Simulation summary

| compound | symmetry | case | method | remark | result |
|---|---|---|---|---|---|
| a-HfO2/a-Al2O3 stack | - | Hf atom (bonded to 5 O at 2.01 to 2.26 Å; 2.0 Å from the defect's centre; 2.1 Å into the amorphous HfO2 from the interface) at an O vacancy (charge +1; spin moment 1 μB; 3.1 Å into the amorphous HfO2 from the interface) in a stack | PBEsol ΔSCF on HSE06 geometries | atoms' shifts narrowly missed their lab check; one small model of the interface; the mean of any spin-split line; the frozen core made Hf's shifts 21% too large in test molecules | core-level Hf 4f binding-energy shift (relative to the same atom without the defect) 0.31 eV |
| monoclinic HfO2 | P21/c | vacancy of Hf next to interstitial H, charge -1, atom: Hf with 6 O at 2.03 to 2.21 Å, 3.5 Å from the defect | PBEsol ΔSCF on r²SCAN geometries | such values missed their lab check, which had only other elements; the frozen core may make Hf's shifts 10 to 20% too large | core-level Hf 4f binding-energy shift (relative to the perfect crystal) -0.12 eV |
| ordered Hf0.5Zr0.5O2 | Pc, #7 | H_i–H_i complex, polar orthorhombic phase, Hf and Zr in alternate (001) planes, charge 0, atom: Hf with 7 O at 2.08 to 2.26 Å and 1 H at 2.43 Å, 2.4 Å from the defect | PBEsol ΔSCF on r²SCAN geometries | such values missed their lab check, which had only other elements; the frozen core may make Hf's shifts 10 to 20% too large | core-level Hf 4f binding-energy shift (relative to the perfect crystal) 0.13 eV |
| monoclinic HfO2(010) sandwiched between TiN(001) electrodes with an excess of 7.5 O atoms/nm² | - | Hf atom (bonded to 8 O at 2.08 to 2.38 Å; 3.2 Å into the monoclinic HfO2(010) from the electrode's outer plane) in a stack | r²SCAN ΔSCF | atoms' shifts narrowly missed their lab check; one small model of the interface; the shift's zero is unsure by a few tenths of an eV; the frozen core made Hf's shifts 21% too large in test molecules | core-level Hf 4f binding-energy shift (relative to the mean line 3 to 5.5 Å from the metal in the monoclinic HfO2(010)) 0.26 eV |
| amorphous SiO2 with a monoclinic HfO2(001) overlayer | - | Hf atom (bonded to 7 O at 2.05 to 2.23 Å; 6.3 Å into the monoclinic HfO2 from the interface) in a stack | HSE06 ΔSCF | atoms' shifts narrowly missed their lab check; one small model of the interface; the frozen core made Hf's shifts 21% too large in test molecules | core-level Hf 4f binding-energy shift (relative to the mean line inside the monoclinic HfO2) -0.09 eV |